First-principles data

Ba4LaSn3O12 [Im-3m]; r2SCAN meta-GGA; states at Fermi level with spin-orbit coupling 0.47 per eV per atom
V5CrAl2 [I4/mmm]; r2SCAN meta-GGA; volume 13.6 Å³/atom
FeCo4Ir15 [P4/mmm]; r2SCAN meta-GGA; mean Bader basin volume (Fe) 8.9 Å³; mean Bader basin volume (Co) 9.2 Å³; mean Bader basin volume (Ir) 15.1 Å³
VMoN2 [P63/mmc]; r2SCAN meta-GGA; unscreened plasma energy of free electrons 3.71 eV; lowest plasmon 15.13 eV; sunlight absorbed by an opaque piece 46 %; daylight through a 10 nm film 30 %; mean interband ε2 from 800 to 2500 nm 32